Computed values

formula & system & functional & remark & H–O separation at the saddle point for the bond that forms [Å] & H–Si separation at the saddle point for the bond that forms [Å] & H-H separation in the transition state, bond broken in the reaction [Å] & d$_{TS}$(O–Si) of the bond cleaved in the reaction [Å] & lower limit of the transition-state imaginary frequency [1/cm] & ZPE correction to E$_{TS}$ (reference: separated reactants) [eV] \\
\hline
non-crystalline SiO$_2$ with 4.1 surface OH groups per square nanometer & reaction C4H7O2* + H2 → nPrCOOH + H* at a full inhibitor layer of butanoic acid (bound by nPrCOOH + OH* → C4H7O2* + H2O; 3.4 per nm²), 1.45 nm² cell & r²SCAN+rVV10 & one patch of a glass that a learned potential made; the saddle covers only part of the step; the slab has a lower form & 1.20 & 1.67 & 1.01 & 1.76 & 672 & 0.17 \\